Simulation summary

Q: What does r2SCAN meta-GGA give for the SiO2/Si0.5Ge0.5(001) heterojunction with an interfacial H interstitial (1.62×10¹⁴ per cm²) (remark: another sort of site lies lower; a nearly equal site gives another shift; an idealized interface; this method failed its lab check)?
A: The segregation energy E_seg from the Si0.5Ge0.5 interior is -0.32 eV and the upward shift of the SiO2 band edges relative to those of Si0.5Ge0.5 caused by the dopant is -0.13 eV.

Task: estimate the r2SCAN meta-GGA result for Ga in place of Si at the interface of Sc3Si5(11-20) on Si(001) (0.56×10¹⁴ per cm²) (remark: the reference site may not be converged; an idealized interface; this method failed its lab check).
Answer: dopant segregation energy (interface minus Si bulk) -0.91 eV and segregation energy E_seg from the Sc3Si5 interior -0.15 eV

Task: estimate the r2SCAN meta-GGA result for Ti5Si3(0001)/Si(111) junction with W replacing Ti at the interface (0.49×10¹⁴ per cm²) (remark: the contact is strongly strained; an idealized interface; this method failed its lab check).
Answer: segregation energy E_seg from the Ti5Si3 interior 0.12 eV

Task: estimate the r2SCAN meta-GGA result for scandium sitting on gallium or indium sites where the In0.25Ga0.75As layer meets the underlying GaAs(001) (1.56×10¹⁴ per cm²).
Answer: segregation energy E_seg from the GaAs interior -0.28 eV, segregation energy E_seg from the In0.25Ga0.75As interior 0.05 eV, partitioning energy (bulk In0.25Ga0.75As minus bulk GaAs) -0.33 eV and shift in band alignment of In0.25Ga0.75As with respect to GaAs 0.01 eV

Q: What does HSE06 hybrid DFT give for Sb in place of Si at the interface of TiSi(111) on Si(001) (1.12×10¹⁴ per cm²) (remark: the reference site may not be converged; an idealized interface; the same calculation in r2SCAN failed its lab check)?
A: The dopant segregation energy (interface minus Si bulk) is -0.90 eV, the segregation energy E_seg from the TiSi interior is -1.59 eV and the partitioning energy (bulk TiSi minus bulk Si) is 0.70 eV.

Task: estimate the HSE06 hybrid DFT result for interstitial oxygen segregated at the TiSi(001)/Si(111) interface (1.95×10¹⁴ per cm²) (remark: the contact is strongly strained; this method puts another site lower; an idealized interface; the same calculation in r2SCAN failed its lab check).
Answer: dopant segregation energy (interface minus Si bulk) 0.04 eV, segregation energy E_seg from the TiSi interior -0.67 eV and partitioning energy (bulk TiSi minus bulk Si) 0.71 eV

Task: estimate the r2SCAN meta-GGA result for interfacial sulfur impurity on silicon lattice sites, NiSi2(110) on Si(110) (0.8×10¹⁴ per cm²) (remark: an idealized interface; this method failed its lab check).
Answer: dopant segregation energy (interface minus Si bulk) -1.28 eV, segregation energy E_seg from the NiSi2 interior -1.14 eV and n-SBH shift relative to the undoped interface -0.05 eV

Task: estimate the r2SCAN meta-GGA result for Bi substituting for Si at the MoSi2(110)/Si(111) interface (1.95×10¹⁴ per cm²) (remark: the contact is strongly strained; a lone dopant may differ; an idealized interface; this method failed its lab check).
Answer: dopant segregation energy (interface minus Si bulk) -1.05 eV, segregation energy E_seg from the MoSi2 interior -3.95 eV and partitioning energy (bulk MoSi2 minus bulk Si) 2.90 eV

Task: estimate the r2SCAN meta-GGA result for the Si0.5Ge0.5/Si(001) heterostructure with an interfacial Ge or Si atom replaced by Sn (1.69×10¹⁴ per cm²) (remark: the alloy is an ordered stand-in).
Answer: dopant segregation energy (interface minus Si bulk) -0.04 eV, segregation energy E_seg from the Si0.5Ge0.5 interior -0.01 eV, partitioning energy (bulk Si0.5Ge0.5 minus bulk Si) -0.03 eV and band offset shift (Si0.5Ge0.5 − Si) 0.00 eV

Q: What does HSE06 hybrid DFT give for Si in place of Ga or In at the interface of TiN(001) on In0.5Ga0.5As(001) (1.44×10¹⁴ per cm²) (remark: a nearly equal site gives another shift; an idealized interface; the same calculation in r2SCAN failed its lab check on Si and Ge)?
A: The segregation energy E_seg from the In0.5Ga0.5As interior is -0.47 eV.

Q: What does r2SCAN meta-GGA give for Ge in place of Si at the interface of SiO2 on Si(001), model with a dimer (1.69×10¹⁴ per cm²) (remark: an idealized interface; this method failed its lab check)?
A: The dopant segregation energy (interface minus Si bulk) is -0.07 eV and the dopant-induced potential step at the SiO2/Si interface (positive when SiO2 bands rise relative to Si) is -0.04 eV.

Task: estimate the r2SCAN meta-GGA result for F as an interstitial at the interface of SiO2 on Si(001), rough model (1.69×10¹⁴ per cm²) (remark: another sort of site lies lower; a lone dopant may differ; an idealized interface; this method failed its lab check).
Answer: dopant segregation energy (interface minus Si bulk) -1.75 eV and dopant-induced potential step at the SiO2/Si interface (positive when SiO2 bands rise relative to Si) -0.23 eV

Task: estimate the r2SCAN meta-GGA result for interfacial indium impurity on silicon lattice sites, NiSi2(001) on Si(001) (0.84×10¹⁴ per cm²) (remark: an idealized interface; this method failed its lab check).
Answer: dopant segregation energy (interface minus Si bulk) -0.81 eV, segregation energy E_seg from the NiSi2 interior -0.22 eV and n-SBH shift relative to the undoped interface 0.00 eV

Q: What does r2SCAN meta-GGA give for the Si0.5Ge0.5/Si(111) heterostructure with an interfacial Ge or Si atom replaced by As (1.95×10¹⁴ per cm²) (remark: the alloy is an ordered stand-in)?
A: The dopant segregation energy (interface minus Si bulk) is 0.01 eV, the segregation energy E_seg from the Si0.5Ge0.5 interior is -0.09 eV and the partitioning energy (bulk Si0.5Ge0.5 minus bulk Si) is 0.10 eV.

Task: estimate the HSE06 hybrid DFT result for P substituting for Si at the Si(111)/SiO2 interface (abrupt model) (1.95×10¹⁴ per cm²) (remark: an idealized interface; this method failed its lab check).
Answer: dopant segregation energy (interface minus Si bulk) -0.27 eV

Q: What does HSE06 hybrid DFT give for Te in place of Si at the interface of NiSi2(001) on Si(001) (1.69×10¹⁴ per cm²) (remark: a lone dopant may differ; an idealized interface; the same calculation in r2SCAN failed its lab check)?
A: The segregation energy E_seg from the NiSi2 interior is -1.15 eV and the n-SBH shift relative to the undoped interface is -0.24 eV.

Q: What does HSE06 hybrid DFT give for In substituting for Si at the Sc3Si5(11-20)/Si(001) interface (1.12×10¹⁴ per cm²) (remark: the reference site may not be converged; an idealized interface; the same calculation in r2SCAN failed its lab check)?
A: The dopant segregation energy (interface minus Si bulk) is -1.14 eV, the segregation energy E_seg from the Sc3Si5 interior is 0.11 eV and the partitioning energy (bulk Sc3Si5 minus bulk Si) is -1.25 eV.

Q: What does r2SCAN meta-GGA give for Si_In at the Au(001)/InP(001) interface (1.43×10¹⁴ per cm²) (remark: a nearly equal site gives another shift; the reference site may not be converged; an idealized interface; this method failed its lab check on Si and Ge)?
A: The segregation energy E_seg from the InP interior is -0.65 eV.

Task: estimate the r2SCAN meta-GGA result for Sb substituting for Ge at the TiGe2(010)/Ge(001) interface (1.24×10¹⁴ per cm²) (remark: the contact is strongly strained; the reference site may not be converged; an idealized interface; this method failed its lab check).
Answer: dopant segregation energy (interface minus Ge bulk) -1.12 eV, segregation energy E_seg from the TiGe2 interior -0.38 eV and partitioning energy (bulk TiGe2 minus bulk Ge) -0.74 eV

Task: estimate the HSE06 hybrid DFT result for Ti_Ni at the B-type NiSi2(111)/Si(111) interface (1.95×10¹⁴ per cm²) (remark: another sort of site lies lower; an idealized interface; the same calculation in r2SCAN failed its lab check).
Answer: segregation energy E_seg from the NiSi2 interior 0.14 eV and n-SBH shift relative to the undoped interface -0.65 eV

Task: estimate the HSE06 hybrid DFT result for manganese sitting on gallium or indium sites where the In0.25Ga0.75As layer meets the underlying GaAs(001) (1.56×10¹⁴ per cm²).
Answer: segregation energy E_seg from the GaAs interior -0.21 eV, segregation energy E_seg from the In0.25Ga0.75As interior 0.03 eV and partitioning energy (bulk In0.25Ga0.75As minus bulk GaAs) -0.24 eV

Task: estimate the HSE06 hybrid DFT result for In substituting for Si at the Er3Si5(0001)/Si(111) interface (1.3×10¹⁴ per cm²) (remark: the reference site may not be converged; an idealized interface; the same calculation in r2SCAN failed its lab check).
Answer: dopant segregation energy (interface minus Si bulk) -1.17 eV, segregation energy E_seg from the Er3Si5 interior 0.08 eV and partitioning energy (bulk Er3Si5 minus bulk Si) -1.24 eV

Q: What does HSE06 hybrid DFT give for substitutional As on the Si site at the C49-TiSi2(010)/Si(001) interface (1.69×10¹⁴ per cm²) (remark: the contact is strongly strained; the reference site may not be converged; an idealized interface; the same calculation in r2SCAN failed its lab check)?
A: The dopant segregation energy (interface minus Si bulk) is -1.49 eV, the E_seg (bulk C49-TiSi2 → interface) is -1.39 eV and the transfer energy of the impurity from bulk Si to bulk C49-TiSi2 is -0.10 eV.

Task: estimate the HSE06 hybrid DFT result for NiSi2(001)/Si(001), O interstitial at the interface (1.69×10¹⁴ per cm²) (remark: a lone dopant may differ; an idealized interface; the same calculation in r2SCAN failed its lab check).
Answer: dopant segregation energy (interface minus Si bulk) -0.15 eV, segregation energy E_seg from the NiSi2 interior -1.58 eV, partitioning energy (bulk NiSi2 minus bulk Si) 1.43 eV and n-SBH shift relative to the undoped interface 0.04 eV

Q: What does r2SCAN meta-GGA give for bismuth occupying the nitrogen site at the boundary between the In0.25Ga0.75N layer and the underlying GaN(0001) (0.95×10¹⁴ per cm²)?
A: The segregation energy E_seg from the GaN interior is -1.01 eV and the segregation energy E_seg from the In0.25Ga0.75N interior is 0.05 eV.

Task: estimate the HSE06 hybrid DFT result for boron sitting on aluminum or gallium sites where the AlAs layer meets the underlying GaAs(001) (1.56×10¹⁴ per cm²).
Answer: segregation energy E_seg from the GaAs interior 0.00 eV, segregation energy E_seg from the AlAs interior -0.15 eV, partitioning energy (bulk AlAs minus bulk GaAs) 0.15 eV and shift in band alignment of AlAs with respect to GaAs 0.00 eV

Task: estimate the r2SCAN meta-GGA result for F_i at the NiSi0.5Ge0.5(010)/Si0.5Ge0.5(001) interface (0.81×10¹⁴ per cm²) (remark: another sort of site lies lower; a nearly equal site gives another shift; an idealized interface; this method failed its lab check).
Answer: segregation energy E_seg from the Si0.5Ge0.5 interior -0.94 eV and segregation energy E_seg from the NiSi0.5Ge0.5 interior -2.23 eV

Task: estimate the r2SCAN meta-GGA result for an interstitial O atom at the Si0.5Ge0.5-on-Si(001) interface (1.69×10¹⁴ per cm²) (remark: the alloy is an ordered stand-in).
Answer: dopant segregation energy (interface minus Si bulk) -0.09 eV, segregation energy E_seg from the Si0.5Ge0.5 interior 0.03 eV, partitioning energy (bulk Si0.5Ge0.5 minus bulk Si) -0.12 eV and band offset shift (Si0.5Ge0.5 − Si) 0.06 eV

Q: What does r2SCAN meta-GGA give for nitrogen occupying the antimony site at the boundary between the InAs layer and the underlying GaSb(001) (1.33×10¹⁴ per cm²)?
A: The segregation energy E_seg from the GaSb interior is -0.32 eV and the shift in band alignment of InAs with respect to GaSb is 0.11 eV.

Task: estimate the r2SCAN meta-GGA result for NiGe(101)/Ge(111) junction with Pt replacing Ni at the interface (1.79×10¹⁴ per cm²) (remark: an idealized interface; this method failed its lab check).
Answer: segregation energy E_seg from the NiGe interior -0.28 eV and n-SBH shift relative to the undoped interface -0.03 eV

Task: estimate the HSE06 hybrid DFT result for Se_Ge or Se_Si substitutional defect at the NiSi0.5Ge0.5(10-1)/Si0.5Ge0.5(111) interface (1.88×10¹⁴ per cm²) (remark: an idealized interface; the same calculation in r2SCAN failed its lab check).
Answer: segregation energy E_seg from the Si0.5Ge0.5 interior -2.69 eV, segregation energy E_seg from the NiSi0.5Ge0.5 interior -1.75 eV, partitioning energy (bulk NiSi0.5Ge0.5 minus bulk Si0.5Ge0.5) -0.94 eV and n-SBH shift relative to the undoped interface -0.09 eV

Q: What does HSE06 hybrid DFT give for Hf in place of Ni at the interface of NiSi(101) on Si(111) (1.95×10¹⁴ per cm²) (remark: another sort of site lies lower; a lone dopant may differ; an idealized interface; the same calculation in r2SCAN failed its lab check)?
A: The segregation energy E_seg from the NiSi interior is -2.31 eV and the n-SBH shift relative to the undoped interface is 0.11 eV.